Nb4W2Si3Ge (space group Amm2)
functional: revTPSS
remark: doubtful: it includes the strain energy of another functional's geometry
Nb<sub>2</sub>WSi<sub>2</sub>–Nb<sub>2</sub>WGe<sub>2</sub> mixing energy (P4/mbm endmembers as reference): 0.735 meV/atom